[SevenNet-l3i5 (machine-learned potential)] Ga3 P1 Sb2 [P3m1, #156]: volume = 26.1 A^3/atom
[r²SCAN+rVV10] ordered Mg1.5Cd0.5Pd3Si [R3m, #160] (remark: doubtful: it includes the strain energy of another functional's geometry): formation enthalpy = -0.63 eV/atom
[PET-OMAD-S (machine-learned potential)] AgCu5 [P4/mmm]: volume = 12.3 A^3/atom
[HSE06 hybrid DFT] GaAl4N2P3 [I-4m2], +0.8% biaxial strain in the (001) plane: calculated E_gap = 0.68 eV
[DFT (PBEsol)] ordered In0.75Al0.25P0.25Sb0.75 [Amm2, #38], lattice parameters set to In3AlAsSb3 values: lowest Γ-point phonon frequency excluding acoustic modes (imaginary reported as negative) = 36.12 cm⁻¹
[HSE06 hybrid DFT] Te1 Zn1 [P6422, #181], [0001], [1-100] shear strain component = +2.25%: lowest Γ-point phonon frequency excluding acoustic modes (imaginary reported as negative) = 50.82 cm⁻¹
[r2SCAN meta-GGA] Co1 Mo4 Nb1 [Cmm2, #35] (remark: doubtful: a missing or small moment may come from starting with too little spin, or none): calculated density = 9.844 g/cc, mean nearest-neighbour distance = 2.588 Å, length of lattice vector a = 3.237 Å, b = 4.317 Å, c lattice constant = 12.93 Å, avg. NN distance at the Co site (8 neighbors) = 2.590 Å
[vdW-DF2] Fe1 Rh2 Zr3 [P4/mmm, #123]: density of electronic states g(E) within roughly 0.2 eV on either side of the Fermi level = 0.876 states/eV per atom, DOS spin polarization near EF = 11.67 %, largest local spin magnetic moment μ_spin = 1.097 μB